| Crystal | Space group | Method | Ce site magnetic moment without the 4f moments on Nd [Bohr magnetons] | Site moments without the 4f moments of Nd (Nd) [μB] |
|---|---|---|---|---|
| CeNdBr₅ | P2₁/m | r2SCAN+rVV10 | 1.27 | 0.17 |